## Ni10Si2AsO16 (R-3m)
r2SCAN+U results
remark: the magnetic order is undecided
largest atomic moment: 1.68 μB
magnetisation: 0.31 T
size of the spin polarisation at Fermi level: 0.00 %
lead of parallel spins over the best other order: -34 meV per magnetic atom

## LaVSb3 (Pbcm)
r2SCAN+rVV10 results
largest atomic moment: 2.05 μB
magnetisation: 0.00 T
size of the spin polarisation at Fermi level: 0.00 %
lead of parallel spins over the best other order: -72 meV per magnetic atom

## C15 HfCo2 (Fd-3m)
r²SCAN results
largest atomic moment: 1.34 μB
magnetisation: 0.58 T
size of the spin polarisation at Fermi level: 8 %
lead of parallel spins over the best other order: 70 meV per magnetic atom

## TiVFe4Si2 (R-3m)
r²SCAN results
largest atomic moment: 1.00 μB
magnetisation: 0.00 T
size of the spin polarisation at Fermi level: 0.00 %
lead of parallel spins over the best other order: -24 meV per magnetic atom

## Mn2C (Pnnm)
r²SCAN results
largest atomic moment: 2.55 μB
magnetisation: 1.95 T
size of the spin polarisation at Fermi level: 13 %
lead of parallel spins over the best other order: 75 meV per magnetic atom

## Sc3MoN4 (P2/c)
r²SCAN results
largest atomic moment: 0.93 μB
magnetisation: 0.00 T

## HfMn2Co3Sb3 (Imm2)
r²SCAN results
largest atomic moment: 3.79 μB
magnetisation: 0.45 T
size of the spin polarisation at Fermi level: 80 %
lead of parallel spins over the best other order: 51 meV per magnetic atom

## TlMnAuO5 (Pbam)
r2SCAN+U results
largest atomic moment: 2.51 μB
magnetisation: 0.00 T
lead of parallel spins over the best other order: -23 meV per magnetic atom

## NbMn2Co4Al (P4/mmm)
r²SCAN results
largest atomic moment: 3.39 μB
magnetisation: 1.19 T
size of the spin polarisation at Fermi level: 63 %
lead of parallel spins over the best other order: 123 meV per magnetic atom

## Li5CoN4 (P4/m)
r²SCAN results
largest atomic moment: 0.91 μB
magnetisation: 0.00 T
size of the spin polarisation at Fermi level: 0.00 %
lead of parallel spins over the best other order: -27 meV per magnetic atom

## InMoO4 (Cmmm)
r2SCAN+U results
remark: the magnetic order is undecided
largest atomic moment: 0.56 μB
magnetisation: 0.16 T
lead of parallel spins over the best other order: 0.0 meV per magnetic atom

## VOF (P21/m)
r2SCAN+U+rVV10 results
largest atomic moment: 1.57 μB
magnetisation: 0.78 T
lead of parallel spins over the best other order: 3 meV per magnetic atom